Calculated properties

ZnO (zinc oxide), vacancy-magnesium pair (V(Zn)–Mg(Zn)), charge -1, spin 1/2, about Cs symmetry, nucleus: Zn with 4 O at 1.96 to 1.99 Å, 3.56 Å from the atom with the most spin, mean of 2 alike by hybrid DFT (HSE06) (remark: the isotropic part lacks core polarization) => ⁶⁷Zn isotropic hyperfine interaction A_iso -0.97 MHz, b(⁶⁷Zn) (hyperfine convention A∥ = a + 2b) 0.08 MHz
InGaZnO4 (IGZO) (#10), nitrogen-lithium pair (N(O)–Li(Zn)), Ga and Zn ordered in rows, charge +1, spin 1/2, on the O site with 2 Ga and 2 Zn at a mean 2.03 Å, about C1 symmetry, nucleus: Zn with 4 O at 1.95 to 2.21 Å, 2.34 Å from the atom with the most spin by DD-PBE0 on HSE06 geometries (remark: this charge is never the stable one; the isotropic part lacks core polarization) => ⁶⁷Zn isotropic hyperfine interaction A_iso 9.29 MHz, b(⁶⁷Zn) (hyperfine convention A∥ = a + 2b) 3.69 MHz